Within PBE0@PBE, a (110) slab of AlAs (thickness ≈ 14 Å, Sb substituted for the outermost As) is found to have a theoretical band gap of 1.49 eV.
Within r²SCAN, a (100)-oriented LaRhSi3 surface in I4mm, No. 107 (8.5 Å thick layer) (remark: doubtful: it includes the strain energy of another functional's geometry) is found to have an E_surf of 1.18 J/m².
a (110)-oriented Cu2N2Sr surface in P2/m, No. 10 (12.5 Å thick layer) was studied in GGA-PBEsol, where its density of states N(E) averaged over approximately EF ± 0.2 eV equals 0.718 states/eV per atom.
The Al_Sn defect in ordered Sn0.25Si0.75C in P-43m, No. 215 (1 out of 8) was studied in PBE+D3(BJ) (remark: doubtful), where its M_tot per cell equals 0.992 μB.
The (100) surface of Li2CaGeO4 in I-42m (7.7 Å film) was studied in GGA-PBE, where its theoretical band gap equals 3.44 eV.
Within LDA, the (010) surface of WMoGeSi3 in Amm2 (9.1 Å film) is found to have an electron work function of 4.57 eV.
ordered Ge0.5Si0.5O2 in C2221, No. 20 was studied in PBE+D3(BJ), where its theoretical largest eigenvalue gap in the neighborhood of the Fermi level equals 4.232 eV and its theoretical energy of the lowest unoccupied state relative to the highest occupied state equals 4.232 eV.
Within GGA-PBE, a (11-20) slab of LiPt (thickness ≈ 8 Å, In substituted for the outermost Li) is found to have a mean nearest-neighbour distance of 2.650 Å, an out-of-plane distance between the outermost atoms of 8.029 Å and a separation between a replacement atom and the closest atom in the rest of the thin film of 2.760 Å.
The Al_In^0 defect in AlGaIn2O6 in P-6m2, No. 187 (simulation box of 30 atoms) was studied in GGA-PBEsol, where its average outward relaxation of the first-neighbor shell around the defect equals -0.182 Å and its largest displacement magnitude among host-lattice atoms equals 0.185 Å.
Within rSCAN, a (010)-oriented ordered Hf0.5Ti0.5O2 surface in P21212, No. 18 (10.1 Å thick layer) is found to have an ionization energy of 7.10 eV.
F6KTiTl in P3m1, No. 156 was studied in GW (G0W0 from PBEsol), where its theoretical band gap equals 7.52 eV.
The O_N defect in BInNSb in R3m, No. 160 (1 out of 7) was studied in GGA-PBEsol, where its density of states N(E) averaged over approximately EF ± 0.4 eV equals 0.161 states/eV per atom.
The Te_Sb defect in AgLi2Sb in Cmcm, No. 63 (1 out of 8) was studied in GGA-PBE, where its a equals 8.107 Å, its lattice parameter b equals 7.337 Å, its c lattice constant equals 5.574 Å, its avg. dopant–NN distance (10 neighbors) equals 3.049 Å and its volumetric strain based on volume per atom equals -0.038 %.
Within GGA-PBEsol, Li substituting for Ge in a sheet of GeTiO3 (1 in 6) is found to have a M_tot per cell of 1 μB and a maximum spin magnetic moment on a single atom of 0.299 μB.
Within GGA-PBEsol, C3NbSi2 in P3m1, No. 156 is found to have an a of 3.149 Å and a c lattice constant of 8.058 Å.
The (100) surface of LiBiSeTe in Pmn21 (8.9 Å film) was studied in LDA, where its theoretical band gap equals 0.56 eV.